First-principles data

- V6SiC4 [Cmcm]: r2SCAN elastic constant (C11) 448 GPa, elastic constant (C12) 174 GPa, elastic constant (C13) 154 GPa, elastic constant (C22) 419 GPa, elastic constant (C23) 156 GPa, elastic constant (C33) 446 GPa
- Cu₂PtSn [Pmmn]: r2SCAN wavelength (dip in reflectance) 510 nm, reflectance (dip in reflectance) 47 %
- Ba2PdAl2 [R-3m]: r2SCAN net magnetic moment 0.0 μB/atom
- NbCoIr2 [Amm2]: r2SCAN volume 14 Å³/atom
- SrMg₂InSi [I4mm]: r2SCAN interband ε2 (3 eV) 14, interband ε2 (5 eV) 5.1
- Ca₂PdP [P2₁/m]: r2SCAN resistivity times mean free path along worst axis 73.6 ×10⁻¹⁶ Ω m²
- Ba₂Mg₆PdGa [R3̄m]: r2SCAN mean Bader basin volume (Ba) 34.1 Å³, mean Bader basin volume (Mg) 14.2 Å³, mean Bader basin volume (Pd) 64.8 Å³, mean Bader basin volume (Ga) 63.9 Å³
- CsCo2Se2 [I4/mmm]: r2SCAN volume 23 Å³/atom
- NpCo₂B₆ [Immm]: r2SCAN states at the Fermi level per eV per atom of its element (Np 6d) 0.13, states at the Fermi level per eV per atom of its element (Np 5f) 0.28, states at the Fermi level per eV per atom of its element (Co 3d) 0.54, states at the Fermi level per eV per atom of its element (B 2p) 0.089
- C₈H₃Br₂NO₂ [P1̄]: r2SCAN+rVV10 nearest neighbours (H–N) 1.03 Å, nearest neighbours (C–H) 1.08 Å, nearest neighbours (C–O) 1.21 Å, nearest neighbours (C–C) 1.38 Å, nearest neighbours (C–Br) 1.88 Å
- MnRh₅Pt₆ [Immm]: r2SCAN formation energy -0.2 eV/atom
- La2Pt4Ge3As [P-4m2]: r2SCAN formation energy -1.0 eV/atom
- Y₃ScFe₈ [R3m]: r2SCAN plasma frequency 3.03 eV, rms Fermi velocity 2.22 ×10⁵ m/s, resistivity times mean free path 16.8 ×10⁻¹⁶ Ω m², lowest plasma frequency 2.98 eV, highest plasma frequency 3.05 eV, resistivity times mean free path along best axis 16.1 ×10⁻¹⁶ Ω m²
- YCuO₃ [Pnma]: r2SCAN shear modulus 66.5 GPa, Young's modulus 172 GPa, Poisson ratio 0.29, density 5.92 g/cm³, hydrostatic bulk modulus 129 GPa, universal anisotropy index 0.73
- Ta2RuTe4 [P-1]: r2SCAN+rVV10 volume 26 Å³/atom
- Rb3CeBi3S8 [R-3m]: r2SCAN+rVV10 nearest neighbours (Ce–S) 2.74 Å, nearest neighbours (Bi–S) 2.83 Å, nearest neighbours (Rb–S) 3.30 Å
- PrNi₂B₂C [I4/mmm]: r2SCAN plasma frequency 4.57 eV, rms Fermi velocity 5.08 ×10⁵ m/s, resistivity times mean free path 12.4 ×10⁻¹⁶ Ω m², lowest plasma frequency 3.90 eV, highest plasma frequency 4.87 eV, resistivity times mean free path along best axis 10.6 ×10⁻¹⁶ Ω m²
- Sr₂Ir₂Zn₃Ga [Cm]: r2SCAN interband ε2 (0.5 eV) 59, interband ε2 (0.75 eV) 35, interband ε2 (1 eV) 28, interband ε2 (1.25 eV) 24, interband ε2 (1.5 eV) 23, interband ε2 (2 eV) 19
- Ti₃Mn₂Ru [P4/mmm]: r2SCAN plasma frequency 4.35 eV, rms Fermi velocity 4.05 ×10⁵ m/s, resistivity times mean free path 11.4 ×10⁻¹⁶ Ω m², lowest plasma frequency 3.41 eV, highest plasma frequency 4.75 eV, resistivity times mean free path along best axis 9.18 ×10⁻¹⁶ Ω m²
- KAg₂CrCl₆ [R3]: r2SCAN+U+rVV10 quadrupole coupling size (Cr) 0.254 MHz, highest NQR line (Cr) 0.127 MHz
- Tl₂VBr₂Cl₄ [Immm]: r2SCAN+U+rVV10 volume 26 Å³/atom
- KCoScCl6 [C2]: r2SCAN+U+rVV10 energy above hull 13 meV/atom, density 2.47 g/cm³
- Y5PdIn4 [P4/mmm]: r2SCAN electrons per atom (filled shells, In 5p) 2.3, band centre from the Fermi level (filled shells, In 5p) -2.20 eV
- La2CrVS6 [P21/c]: r2SCAN hole mass (at 2° from c) 1.5 m_e, hole mass (along b) 2.8 m_e, hole mass (at 2° from the normal to the bc plane) 4.4 m_e
- Cr₂(SO₄)₃ [R3̄]: r2SCAN+U bulk modulus 64 GPa
- KLi3Pa2Se6 [C2/m]: r2SCAN+rVV10 shifted to the HSE06 gap refractive index at long wavelengths 2.30, electronic permittivity 5.27, refractive index at 589 nm 2.52, birefringence at long wavelengths 0.141, birefringence at 589 nm 0.276, onset of direct absorption at 1 per μm 2.14 eV
- La2Pd3PtSn2 [P3m1]: r2SCAN mean Bader charge (La) 1.61 e, mean Bader charge (Pd) -0.78 e, mean Bader charge (Pt) -1.27 e, mean Bader charge (Sn) 0.19 e
- AgIrS2 [R-3m]: r2SCAN shifted to the HSE06 gap calculated onset above band gap 0.30 eV, onset of direct absorption at 10 per μm 2.39 eV, direct absorption at 589 nm 0.00 per μm, efficiency of an ideal solar cell 0.5 μm thick by direct absorption 16.3 %
- Lu2Ge2O7 [C2/m]: r2SCAN mean Bader charge (Lu) 2.27 e, mean Bader charge (Ge) 2.53 e, mean Bader charge (O) -1.37 e
- TiPN3 [C2/c]: r2SCAN shear modulus 142 GPa, Young's modulus 354 GPa, Poisson ratio 0.25, density 4.08 g/cm³, hydrostatic bulk modulus 230 GPa, universal anisotropy index 0.26
- BaIn4Ga [Cmcm]: r2SCAN field gradient Vzz (Ba) -1.57 ×10²¹ V/m², field gradient's asymmetry (Ba) 0.63, quadrupole coupling size (Ba) 8.96 MHz, highest NQR line (Ba) 4.77 MHz, field gradient Vzz (Ga) 2.13 ×10²¹ V/m², field gradient's asymmetry (Ga) 0.70
- Sc3TaRh4 [P4/mmm]: r2SCAN interband ε2 (0.5 eV) 89, interband ε2 (0.75 eV) 58, interband ε2 (1 eV) 29, interband ε2 (1.25 eV) 24, interband ε2 (1.5 eV) 18, interband ε2 (2 eV) 11